Calculated properties

Be(0001) [P6$_{3}$/mmc] on Pd$_{3}$P$_{2}$S$_{8}$(0001) [P-3m1] by r2SCAN+rVV10 (remark: this method failed a lab check: work of separation) → interface separation energy 1.01 J m-2
SrIn$_{2}$P$_{2}$(0001) [P6$_{3}$/mmc] on CdS(10-10) [P6$_{3}$mc] by r2SCAN+rVV10 → interface separation energy 1.30 J m-2, minimum interfacial distance 2.54 angstrom, interfacial dipole shift -0.489 eV